compound; space group; case; functional; remark; magnetization M [μB/atom]
VCoSi; P-62m; -; HLE17; -; 0.69
CoFe2Pt2; I4mm; -; PBEsol; -; 1.62
Au3Ti2; C2/m; -; HSE06; -; 0.63
CdMnSn; P4/nmm; -; LDA; not the ground state; 0.00
FeGaLa6O2; Fm-3m; -; PBEsol+SOC; not the ground state; 0.30
ErTe2Tl; R-3m; -; PBEsol+SOC; not the ground state; 0.63
O6RuTaV; P4_2nm; -; AM05; -; 0.00
Br6CrCu2; R-3; lattice parameters set to Cu2MoBr6 values; rVV10; -; 0.23
stannite CuInMn2Se4; -; -; r2SCAN; -; 0.00
F6FeMg; R-3; -; PBEsol+SOC; -; 0.50
O4TiV; Pnc2; -; MVS; -; 0.17
Ti3Rh2Pd; P4/mmm; -; PBEsol; -; 0.04